Computed values

amorphous InGaZnO4 (cooled at 3 K/ps), Ga atom (bonded to 4 O; 3.25 Å from the defect) at interstitial H (charge -1; as H on metal; nearest metals In at 1.8 Å, Ga at 2.7 Å, Zn at 2.9 Å, Ga at 2.9 Å and In at 2.9 Å); HSE06 on r2SCAN geometries (remark: such values missed their lab check; a learned potential made the glass; usually not the lowest form at this charge; includes a lasting rearrangement of the glass); ⁷¹Ga NMR quadrupolar coupling parameter C_Q 28.4 MHz